Simulation summary

vdW-DF-cx run on (001)-oriented orthorhombic TaNb2C3 surface [Immm, No. 71], 9.5 Å thick film finished: work function = 3.95 eV
DFT (r2SCAN) run on (11-20)-oriented hexagonal Fe3Ge2 surface [P-6m2, No. 187], 7.9 Å thick film (remark: doubtful) finished: work function = 4.65 eV
DFT (r2SCAN) run on (100)-oriented tetragonal Cu3Se2 surface [P-421m, No. 113], 6.2 Å thick film finished: work function = 5.54 eV
DFT-PBE run on (100)-oriented B11 TiCu surface, 9.4 Å thick film finished: work function = 3.61 eV
DFT-PBE run on (110)-oriented orthorhombic HfTiSi4 surface [F222, No. 22], 4.3 Å thick film (remark: doubtful) finished: work function = 3.68 eV
DFT (r2SCAN) run on (100)-oriented orthorhombic RuC2 surface [Pmmn, No. 59], 5.1 Å thick film (remark: doubtful: the cells may differ in a second way, such as a distortion that only some of them made, so their differences needn't come from the stated change) finished: work function = 4.84 eV
DFT (r2SCAN) run on (10-10)-oriented MgZn2-type ZrOs2 surface, 13.4 Å thick film finished: work function = 3.94 eV
DFT-PBEsol run on FeCo4 [C2/m], (100) surface, 3.6 Å film finished: work function = 4.73 eV
DFT-PBEsol run on (001)-oriented orthorhombic Co3B surface [Pnma, No. 62], 10.9 Å thick film finished: work function = 5.04 eV
DFT (r2SCAN) run on Nb3MoCN2 [I4mm], (100) surface, 6.5 Å film finished: work function = 3.51 eV
DFT (r2SCAN) run on (001)-oriented NaCl-type YbS surface, 14.1 Å thick film finished: work function = 2.49 eV
DFT-PBEsol run on Ir, (001)-oriented film, thickness ~10 Å, Ru replacing the outermost Ir atoms finished: work function = 5.17 eV
DFT-PBE run on (111)-oriented Ni surface, 6.1 Å thick film finished: work function = 5.03 eV; vs measured: work function = 5.22 eV (fcc, single crystal, (111) face, thermionic emission)
DFT-PBEsol run on (10-10)-oriented hexagonal TaN surface [P-62m, No. 189], 16.5 Å thick film finished: work function = 4.44 eV; vs measured: TaN (phase not stated): work function = 4.3 eV (film, approximate, gate metal)
DFT-PBEsol run on (110)-oriented tetragonal WGeSi surface [I4mm, No. 107], 4.6 Å thick film finished: work function = 4.56 eV
DFT-PBE run on RePtS2Te2 [Imm2], (110) surface, 10.2 Å film finished: work function = 5.00 eV
DFT-PBEsol run on (110)-oriented orthorhombic FeNi2 surface [Pmmm, No. 47], 4.0 Å thick film finished: work function = 5.03 eV
DFT-PBEsol run on (11-20)-oriented hexagonal antiperovskite NaBa3N surface, 12.5 Å thick film finished: work function = 2.57 eV
DFT (r2SCAN) run on (10-10)-oriented trigonal HfZr2CN2 surface [P-3m1, No. 164], 8.4 Å thick film finished: work function = 3.63 eV
DFT (r2SCAN) run on (100)-oriented tetragonal YNi2B2C surface [I4/mmm, No. 139], 7.1 Å thick film finished: work function = 4.09 eV
DFT-PBE run on (010)-oriented orthorhombic CoNiSi surface [Pnma, No. 62], 3.6 Å thick film finished: work function = 4.49 eV
DFT (r2SCAN) run on (11-20)-oriented trigonal NbMoCN surface [P3m1, No. 156], 5.9 Å thick film finished: work function = 3.69 eV
DFT-PBEsol run on (001)-oriented tetragonal TaSi2 surface [I4/mmm, No. 139], 4.1 Å thick film finished: work function = 4.42 eV; vs measured: TaSi2 (P6222): work function = 4.71 eV (298 K)
DFT-PBEsol run on CuBi2 [I4/mcm], (101) surface, 11.0 Å film finished: work function = 4.08 eV